DFT results

* amorphous InGaZnO_x (In/Ga/Zn molar ratio 2/1/2), hydroxyl's O at interstitial H (charge +1): LAK with a full core hole on r2SCAN geometries (remark: such values missed their lab check; a learned potential made the glass; some sites aren't minima in HSE06; some sites include a lasting rearrangement of the glass) mean O K-edge onset energy of the 6 sites coordinated by 2 In and 1 Zn (at a cross section of 0.25 Mb, 1 eV broadening, aligned to the experimental ZnO peak) 533.34 eV, mean O K-edge onset energy of the 4 sites coordinated by 1 In and 1 Zn (at a cross section of 0.25 Mb, 1 eV broadening, aligned to the experimental ZnO peak) 533.41 eV, mean O K-edge onset energy of the 4 sites coordinated by 1 In and 2 Zn (at a cross section of 0.25 Mb, 1 eV broadening, aligned to the experimental ZnO peak) 533.60 eV, centroid of the O K-edge X-ray absorption spectrum between 528 and 548 eV, broadened by 1 eV, aligned to the experimental peak of ZnO and averaged over 28 sites 539.41 eV, spectral centre of mass of the O K-edge absorption (528 to 548 eV, 1 eV smearing, calibrated using the measured peak of ZnO, minimum among 28 sites) 538.77 eV, highest O K-edge XAS centroid among 28 sites (528–548 eV window, 1 eV broadening, aligned to the experimental peak of ZnO) 539.93 eV